formula	space group	case	measured	method	remark	result
Ge3Bi3SbAs2Se12	-	sheet	-	SevenNet-l3i5+D3(BJ) (machine-learned potential)	doubtful: the cell and its end members may not have kept one structure	E_mix (reference: GeBiSbSe4 and GeBiAsSe4 sheets of the same type) -4.028 meV atom⁻¹
CdHg5Se3S3	Pm	-	-	PBE	-	CdHg5S6–CdHg5Se6 mixing energy (Pm endmembers as reference) 5.311 meV atom⁻¹
Ge2SbAlSe5	P3m1	sheet, 1 layer	-	HSE06	doubtful	electron affinity 4.91 eV
MnNiP	P-62m	Se dopant on a P site (next to 3 Mn and 6 Ni), doped with 11.1% selenium	-	PBEsol	-	cell parameter a 5.815 angstrom; c-axis length 3.422 angstrom; mean dopant–neighbour distance over the 9 closest atoms 2.345 angstrom; relative variation of the volume per atom 1.718 %
PtPdTe4(001)	P21/c	thickness t = 13.3 Å	-	PBEsol	-	average nearest-neighbor distance 2.684 angstrom; film thickness t from the outermost nuclear positions 11.65 angstrom; minimum interatomic distance 2.642 angstrom
ordered TiGa0.5Al0.5	Pmmm	-	-	PBE	without LO-TO splitting	ω_max(Γ) 309 1/cm
TaWS2Se2	P-6m2	neutral Li at an interstitial site, periodic cell with 24 atoms	-	revTPSS	-	N(E) within ~0.4 eV of EF 0.328 states/eV per atom
MnP-type NiGe(001)	-	thickness t = 8.6 Å	-	r2SCAN	doubtful	N(E) within ~0.2 eV of EF 0.439 states/eV per atom
InAl2As3(010)	Imm2	thickness t = 12.4 Å	-	RPBE+D3	doubtful: it includes the strain energy of another functional's geometry	surface energy σ 0.91 J m⁻²
Ga2BP3	Cc	neutral antisite B on the Ga sublattice (site 1 of 2), periodic cell with 36 atoms	-	LDA	-	mean outward NN displacement Δr around the defect -0.252 angstrom; largest displacement of a host atom 0.261 angstrom
BaSrHf2O6	P4/mmm	-	-	PBE	-	cell volume per atom 14.6 Å3/atom
NbWSi4(100)	Cmmm	thickness t = 6.8 Å	-	r2SCAN	-	N(E) within ~0.2 eV of EF 0.756 states/eV per atom
Ba2SbVO6	Fm-3m	-	-	PBEsol	-	calculated bandgap 0.00 eV
ordered Si0.5Ge0.5(11-20)	P3m1	d_slab = 7.9 Å, hydrogen termination	Si0.5Ge0.5 (alloy, amorphous): optical gap 1.45 eV (film, hydrogenated a-Si,Ge:H, about 50 at.% Ge, glow discharge, Tauc plot)	PBE	-	calculated bandgap 1.25 eV
Hg5S3Te2	Cm	neutral Hg vacancy (site 5 of 5), 30-atom cell, from the pure elements	-	r2SCAN	-	formation energy E_f 1.25 eV
HfPtSe4	-	2D form	-	LDA	-	IP 5.37 eV